{"formula": "triclinic FeV2O6", "sg": "P-1", "xc": "r2SCAN+U", "formation energy [eV per atom]": -2.18, "expt.": "FeV2O6 (phase not stated): formation enthalpy = -1899 kJ/mol (298 K)"}
{"formula": "orthorhombic SmMnB4", "sg": "Pbam", "xc": "DFT-r2SCAN", "remark": "4f moments left out", "log moment slope with log volume": 2.33, "hydrostatic bulk modulus [GPa]": 175}